Simulation summary

Crystal; Symmetry; System; Functional; Result
YIn2BN4; Cm, #8; pressure: 6 GPa; PBEsol; theoretical smallest valence-to-conduction band gap at the same k-point 1.382 eV
Sc3BSn; Pm-3m; -; PBE; formation enthalpy -0.62 eV per atom